DFT results

BiAsSe3, sheet
functional: WC
ionization energy: 5.58 eV

ScAl2Si2 (space group P-3m1), (10-11) surface, film thickness 9.3 Å
functional: LDA
density of states within about 0.2 eV of the Fermi energy: 0.390 states/eV per atom

Hf6CN2 (space group P-31m), point defect H_{i}^0, 27-atom supercell, referenced to the pure elements
functional: PET-OMAD-S (machine-learned potential)
defect formation energy: -0.89 eV

Bi3SbGa2Te9 (space group Cm)
functional: r2SCAN
harmonic average of the effective mass of holes over crystal directions: 0.381 m_0

Lu4SiCCl4 (space group P2/m)
functional: PBEsol+D3
E_f: -1.72 eV atom⁻¹

MgZn2O3 (space group Amm2), Fe substituting for Zn (site 3 of 4), 1 in 8
functional: PBEsol+DMFT
maximum PM-phase persistent d-shell moment: 3.843 μB
maximum equal-time d-shell moment: 3.863 μB

VPt3Se5Te3 (space group P3m1), In substituting for Pt (site 3 of 3), 1 in 9
functional: r2SCAN
density of states within about 0.4 eV of the Fermi energy: 0.416 states/eV per atom
electron spin polarization in an energy window around EF: 37.71 %
M_tot per cell: 4.549 μB
maximum spin magnetic moment on a single atom: 1.901 μB

Fr2NaAsBr6 (space group Fm-3m), (110) surface, 15.6 Å film
functional: HSE06
mean distance to the closest neighbouring atom: 2.875 Å
separation of the film's two opposite outermost atomic planes: 15.89 Å
minimum interatomic distance: 2.430 Å

MgAg2GeS4 (space group I-4), (100) surface, film thickness 8.5 Å
functional: LDA
electron affinity χ: 4.88 eV

In2Al2NP3 (space group P3m1), point defect V_{N}^0, 32-atom supercell
functional: HSE06
remark: doubtful
M_tot per cell: 0.500 μB
maximum spin magnetic moment on a single atom: 0.053 μB

CaLa2Ir (space group R-3m), (11-20) surface, film thickness 6.2 Å
functional: PBEsol
WF: 2.89 eV

A15 V3Co, point defect Au_{Co}, on 1 of 8 sublattice sites
functional: HSE06
density of states within about 0.4 eV of the Fermi energy: 0.682 states/eV per atom

Nb4CuSi (space group P4/mcc), point defect Au_{Cu}, on 1 of 4 sublattice sites
functional: r2SCAN
a-axis lattice constant: 6.261 Å
lattice parameter c: 5.034 Å
average nearest-neighbor distance at the 10-coordinate dopant site: 2.699 Å
volume change per atom: 1.779 %

Ti2Nb6GaB7 (space group Fmm2), middle pair
functional: HSE06
remark: doubtful: it includes the strain energy of another functional's geometry
pair interaction energy (negative = attractive): -0.292 eV

V2TiMoO8 (space group Immm), (001) surface, film thickness 9.8 Å
functional: CHGNet 0.3.0 (machine-learned potential)
surface energy σ: 0.44 J m-2

NiAs-type titanium monosulphide, (11-20) surface, film thickness 8.0 Å
functional: r2SCAN
WF: 3.72 eV

ordered Hf0.25Zr0.5Ti0.25Si2 (space group Amm2), point defect Ta_{Zr}, on 1 of 8 sublattice sites
functional: TM
remark: doubtful: it includes the strain energy of another functional's geometry
substitutional energy: 1.15 eV

Ta4Pd (space group Fmmm), (001) surface, film thickness 11.1 Å
functional: HISS
computed electronic band gap: 0.00 eV

ordered ZrSb0.5As0.25P0.25 (space group P-3m1), (11-20) surface, film thickness 7.7 Å
functional: HSE06
computed electronic band gap: 0.00 eV

HfZr3CN3 (space group P4mm), (110) surface, 9.1 Å film
functional: PBEsol
WF: 2.49 eV

ordered In0.75Ga0.25Se (space group Cm), sheet, layer count 1
functional: TASK
computed minimum direct band gap: 2.642 eV

Nb3V3Pt2 (space group R32)
functional: PBEsol
bulk elastic modulus: 227 GPa

ordered Cd0.75Hg0.25Se0.5Te0.5 (space group Pm), point defect Cl_{Se} (next to 3 Cd and 1 Hg), on 1 of 8 sublattice sites
functional: MS-B86bl
remark: doubtful: it includes the strain energy of another functional's geometry
substitutional energy: -0.09 eV

Hf4FeSi (space group P4/mcc), (101) surface, film thickness 8.2 Å
functional: PET-OMat-S (machine-learned potential)
surface energy σ: 1.81 J m-2

Zr2Si (dizirconium silicide) (space group I4/mcm), point defect Mn_{Zr}, on 1 of 16 sublattice sites
functional: PET-OMat-S (machine-learned potential)
substitutional energy: 1.77 eV

Co2Ni2PdPt5Cu6 (space group P1)
functional: LDA
density of states within about 0.4 eV of the Fermi energy: 1.057 states/eV per atom
electron spin polarization in an energy window around EF: -30.80 %
maximum spin magnetic moment on a single atom: 1.716 μB

BaPdS2 (space group Cmcm)
functional: optPBE-vdW
volume: 26.1 Å3/atom

ScCuGa (space group Pnma)
functional: PBEsol
volume: 16.0 Å3/atom

Ca2VN3 (space group Cmc21), point defect Vac_{N}^0 (5-fold site), 36-atom supercell
functional: PBEsol+DMFT
maximum PM-phase persistent d-shell moment: 0.707 μB
maximum equal-time d-shell moment: 1.711 μB

GaAl2N2P (space group P3m1)
functional: BEEF-vdW
computed electronic band gap: 0.00 eV

scheelite-type barium tungsten oxide, point defect Cs_{Ba}, on 1 of 4 sublattice sites
functional: EV93
M_tot per cell: 0.998 μB
maximum spin magnetic moment on a single atom: 0.099 μB

CoMnS3 (space group P21/m), (010) surface, 9.8 Å film
functional: PET-OMat-S (machine-learned potential)
surface energy σ: 0.64 J m-2